Calculated properties

C occupying a single Si vacancy 3.1 Å below the δ-Ni₂Si(100) surface with Ni termination, cell edges b₀ < a₀ < c₀ by RPBE on rescaled rev-vdW-DF2 geometries (remark: the same calculation in rev-vdW-DF2 missed its lab check on pure metals; the clean slab may be magnetic) → energy cost of replacing one silicon atom by carbon, relative to gaseous CH₄ less 2 H₂ and to solid silicon 4.67 eV
one Mo-for-Si substitution 3.1 Å deep in PtSi(011) with Si termination, indexed with b < a < c, Mo off-site after relaxation by r2SCAN+rVV10 on rescaled rev-vdW-DF2 geometries (remark: the same calculation in rev-vdW-DF2 missed its lab check on pure metals; a host atom moved far off its site) → reaction energy ΔE for host + Mo(s) → Mo-substituted host + Si(s) 2.59 eV, solute segregation energy (zero at the corresponding site 5.1 Å deep, negative where this site is more stable) -0.74 eV
Zn in place of one Co atom 2.1 Å below the Al/Co-terminated CoAl(110) surface by r2SCAN+rVV10 on rescaled rev-vdW-DF2 geometries (remark: the same calculation in rev-vdW-DF2 missed its lab check on pure metals; the slab may have a lower magnetic state) → substitution energy of Zn for Co relative to solid Zn and ferromagnetic bulk Co 1.00 eV, solute segregation energy (zero at the corresponding site 4.1 Å deep, negative where this site is more stable) -0.68 eV
Al/Ru-terminated RuAl(110) with one outermost Al atom replaced by C, C moves off-site on relaxation by RPBE on rescaled rev-vdW-DF2 geometries (remark: the same calculation in rev-vdW-DF2 missed its lab check on pure metals) → energy cost of replacing one aluminum atom by carbon, relative to gaseous CH₄ less 2 H₂ and to solid aluminum 3.93 eV, solute segregation energy (zero at the corresponding site 4.2 Å deep, negative where this site is more stable) -1.12 eV
Pt-doped stepped Ir(211) (one dopant atom on the Ir site 0.7 Å below the surface) by BEEF-vdW on rescaled rev-vdW-DF2 geometries (remark: the same calculation in rev-vdW-DF2 missed its lab check on pure metals) → reaction energy ΔE for host + Pt(s) → Pt-substituted host + Ir(s) -0.19 eV, solute segregation energy (zero at the corresponding site 4.6 Å deep, negative where this site is more stable) -0.47 eV
Al/Ir-terminated IrAl(110) with one outermost Al atom replaced by P by r2SCAN+rVV10 on rescaled rev-vdW-DF2 geometries (remark: the same calculation in rev-vdW-DF2 missed its lab check on pure metals) → substitutional impurity formation energy (μ_P set by gaseous PH₃ minus 3/2 H₂, μ_Al by bulk solid Al) 0.91 eV, solute segregation energy (zero at the corresponding site 4.4 Å deep, negative where this site is more stable) -2.01 eV
N in place of one Si atom 4.2 Å below the Si-terminated MnP-type RhSi(011) surface, axes b < a < c, N relaxes off the site by rev-vdW-DF2 (remark: this method missed its lab check on pure metals) → substitutional impurity formation energy (μ_N set by gaseous NH₃ minus 3/2 H₂, μ_Si by bulk solid Si) 4.64 eV
W_Co in CoSi₂(111) (Si-terminated, site depth 0.7 Å) by RPBE on rescaled rev-vdW-DF2 geometries (remark: the same calculation in rev-vdW-DF2 missed its lab check on pure metals; the thin clean slab is slightly more stable with its upper planes slid) → substitution energy of W for Co relative to solid W and ferromagnetic bulk Co 1.96 eV, solute segregation energy (zero at the corresponding site 3.8 Å deep, negative where this site is more stable) -0.46 eV
substitutional Si at the Cu site 3.5 Å below the Al-terminated θ-CuAl₂(001) surface by r2SCAN+rVV10 on rescaled rev-vdW-DF2 geometries (remark: the same calculation in rev-vdW-DF2 missed its lab check on pure metals; run without spin, though it may be magnetic) → reaction energy ΔE for host + Si(s) → Si-substituted host + Cu(s) 1.11 eV
MoSi₂(112) (tetragonal, Si termination) with B on one top-plane Si site, B moves off-site on relaxation by RPBE on rescaled rev-vdW-DF2 geometries (remark: the same calculation in rev-vdW-DF2 missed its lab check on pure metals) → substitutional impurity formation energy (μ_B set by gaseous BH₃ minus 3/2 H₂, μ_Si by bulk solid Si) -0.26 eV, solute segregation energy (zero at the corresponding site 4.4 Å deep, negative where this site is more stable) -1.24 eV
S in place of one Pt atom in the top plane of the Pt(111) surface, S relaxes off the site by BEEF-vdW on rescaled rev-vdW-DF2 geometries (remark: the same calculation in rev-vdW-DF2 missed its lab check on pure metals; metastable, as the impurity lies lower away from the site) → substitution energy of S for Pt (S referenced to gas-phase H₂S minus H₂, Pt to solid Pt) -0.40 eV, solute segregation energy (zero at the corresponding site 4.6 Å deep, negative where this site is more stable) -1.34 eV
S substituting for one Co atom at a depth of 3.0 Å in Co/Si-terminated CoSi(100), S moves off-site on relaxation by BEEF-vdW on rescaled rev-vdW-DF2 geometries (remark: the same calculation in rev-vdW-DF2 missed its lab check on pure metals; the clean slab may be magnetic) → substitutional incorporation energy of S from H₂S gas, with H₂ released and the displaced Co placed in ferromagnetic solid Co 3.68 eV
Al on Ru's site in amorphous Ru70Ta30, mean over sites by DFT (r2SCAN) (remark: not checked against measurements; a learned potential made the glass) → substitutional formation energy referenced to bulk Al and bulk Ru -0.85 eV
Ge in place of one Si atom 2.7 Å below the Si-terminated IrSi(011) surface, axes b < a < c by r2SCAN+rVV10 on rescaled rev-vdW-DF2 geometries (remark: the same calculation in rev-vdW-DF2 missed its lab check on pure metals) → reaction energy ΔE for host + Ge(s) → Ge-substituted host + Si(s) 0.86 eV, solute segregation energy (zero at the corresponding site 4.5 Å deep, negative where this site is more stable) 0.01 eV
single Ge dopant replacing a host atom 3.7 Å under the Cu(110) surface by BEEF-vdW on rescaled rev-vdW-DF2 geometries (remark: the same calculation in rev-vdW-DF2 missed its lab check on pure metals) → reaction energy ΔE for host + Ge(s) → Ge-substituted host + Cu(s) 0.09 eV
Ru_Ni in NiSi₂(111) (Si-terminated, site depth 3.8 Å) by r2SCAN+rVV10 on rescaled rev-vdW-DF2 geometries (remark: the same calculation in rev-vdW-DF2 missed its lab check on pure metals) → substitution energy of Ru for Ni relative to solid Ru and ferromagnetic bulk Ni -0.35 eV
Cl in place of one Al atom in the top plane of the Al-terminated γ-TiAl(110) surface, indices of the four-atom cell, Cl relaxes off the site by r2SCAN+rVV10 on rescaled rev-vdW-DF2 geometries (remark: the same calculation in rev-vdW-DF2 missed its lab check on pure metals; the slab may have a lower magnetic state) → substitution energy of Cl for Al (Cl referenced to gas-phase HCl minus ½ H₂, Al to solid Al) -0.35 eV, solute segregation energy (zero at the corresponding site 5.5 Å deep, negative where this site is more stable) -3.02 eV
substitutional Ru at a top-layer Si site of the Si-terminated NbSi₂(101̄2) surface, Ru moves off-site on relaxation by rev-vdW-DF2 (remark: this method missed its lab check on pure metals) → reaction energy ΔE for host + Ru(s) → Ru-substituted host + Si(s) 1.91 eV, solute segregation energy (zero at the corresponding site 4.1 Å deep, negative where this site is more stable) 0.04 eV
WSi₂(112) (tetragonal, Si termination) with Br on one top-plane Si site, Br moves off-site on relaxation by rev-vdW-DF2 (remark: this method missed its lab check on pure metals) → substitution energy of Br for Si (Br referenced to gas-phase HBr minus ½ H₂, Si to solid Si) -0.73 eV, solute segregation energy (zero at the corresponding site 4.4 Å deep, negative where this site is more stable) -4.59 eV
Ga in place of one Al atom 2.2 Å below the Al/Rh-terminated RhAl(110) surface by BEEF-vdW on rescaled rev-vdW-DF2 geometries (remark: the same calculation in rev-vdW-DF2 missed its lab check on pure metals) → substitutional impurity formation energy (μ_Ga set by gaseous GaH₃ minus 3/2 H₂, μ_Al by bulk solid Al) -0.53 eV, solute segregation energy (zero at the corresponding site 4.3 Å deep, negative where this site is more stable) -0.03 eV
Mg-doped stepped Mo(321) (one dopant atom on the Mo site 0.7 Å below the surface) by RPBE on rescaled rev-vdW-DF2 geometries (remark: the same calculation in rev-vdW-DF2 missed its lab check on pure metals) → reaction energy ΔE for host + Mg(s) → Mg-substituted host + Mo(s) -0.31 eV, solute segregation energy (zero at the corresponding site 4.0 Å deep, negative where this site is more stable) -1.11 eV
Al in place of one Ni atom 0.3 Å below the Ni/Si-terminated NiSi(111) surface, axes b < a < c by BEEF-vdW on rescaled rev-vdW-DF2 geometries (remark: the same calculation in rev-vdW-DF2 missed its lab check on pure metals) → substitution energy of Al for Ni relative to solid Al and ferromagnetic bulk Ni 0.76 eV, solute segregation energy (zero at the corresponding site 4.0 Å deep, negative where this site is more stable) -1.02 eV
Ta substituting for one Al atom at a depth of 4.9 Å in Al/Sc-terminated Al₃Sc(111) by r2SCAN+rVV10 on rescaled rev-vdW-DF2 geometries (remark: the same calculation in rev-vdW-DF2 missed its lab check on pure metals) → reaction energy ΔE for host + Ta(s) → Ta-substituted host + Al(s) 1.46 eV
C in place of one Rh atom 2.2 Å below the Rh(111) surface, C relaxes off the site by rev-vdW-DF2 (remark: this method missed its lab check on pure metals) → energy cost of replacing one rhodium atom by carbon, relative to gaseous CH₄ less 2 H₂ and to solid rhodium 3.01 eV, solute segregation energy (zero at the corresponding site 4.3 Å deep, negative where this site is more stable) -0.66 eV
single H_Si defect 3.1 Å beneath the Si-terminated (111) surface of C54-TiSi₂, axes a < b < c, H sits at the side of the vacancy, whose formation is included by BEEF-vdW on rescaled rev-vdW-DF2 geometries (remark: the same calculation in rev-vdW-DF2 missed its lab check on pure metals; the clean surface is partly reconstructed) → substitution energy (H taken from gaseous ½ H2, Si returned to solid Si) 1.66 eV, solute segregation energy (zero at the corresponding site 4.4 Å deep, negative where this site is more stable) -0.44 eV
C in place of one W atom in the top plane of the W(100) surface, C relaxes off the site by BEEF-vdW on rescaled rev-vdW-DF2 geometries (remark: the same calculation in rev-vdW-DF2 missed its lab check on pure metals; metastable, as the impurity lies lower away from the site) → energy cost of replacing one tungsten atom by carbon, relative to gaseous CH₄ less 2 H₂ and to solid tungsten 0.93 eV, solute segregation energy (zero at the corresponding site 4.6 Å deep, negative where this site is more stable) -3.40 eV
one N atom in Al(111) (substitutional site, top surface layer), N moves off-site on relaxation by RPBE on rescaled rev-vdW-DF2 geometries (remark: the same calculation in rev-vdW-DF2 missed its lab check on pure metals; in this small cell a structure with slid planes lies lower) → substitutional impurity formation energy (μ_N set by gaseous NH₃ minus 3/2 H₂, μ_Al by bulk solid Al) 1.42 eV, solute segregation energy (zero at the corresponding site 4.7 Å deep, negative where this site is more stable) -0.01 eV
single Br impurity on a lattice site in the uppermost plane of the stepped (101̄5) surface of Ru, Br moves off-site on relaxation by BEEF-vdW on rescaled rev-vdW-DF2 geometries (remark: the same calculation in rev-vdW-DF2 missed its lab check on pure metals) → substitution energy of Br for Ru (Br referenced to gas-phase HBr minus ½ H₂, Ru to solid Ru) -1.46 eV, solute segregation energy (zero at the corresponding site 3.9 Å deep, negative where this site is more stable) -5.74 eV
Ni_Ti in Al₃Ti(110) (Al-terminated, site depth 1.3 Å) by RPBE on rescaled rev-vdW-DF2 geometries (remark: the same calculation in rev-vdW-DF2 missed its lab check on pure metals) → substitution energy relative to bulk Ti and ferromagnetic bulk Ni 1.06 eV, solute segregation energy (zero at the corresponding site 4.0 Å deep, negative where this site is more stable) 0.29 eV
Al_Ru defect 0.2 Å beneath the CsCl-type RuSi(110) surface with mixed Ru/Si termination by rev-vdW-DF2 (remark: this method missed its lab check on pure metals) → reaction energy ΔE for host + Al(s) → Al-substituted host + Ru(s) 0.82 eV, solute segregation energy (zero at the corresponding site 4.2 Å deep, negative where this site is more stable) -1.47 eV
W-site Mg in amorphous WN, site average by DFT (r2SCAN) (remark: not checked against measurements; a learned potential made the glass) → substitutional formation energy referenced to bulk Mg and bulk W -0.93 eV
one Mn atom in Ta(110) (substitutional site, top surface layer) by r2SCAN+rVV10 on rescaled rev-vdW-DF2 geometries (remark: the same calculation in rev-vdW-DF2 missed its lab check on pure metals; a lower magnetic state may have been missed) → E_f(Mn_Ta) referenced to a free Mn atom and solid Ta -2.92 eV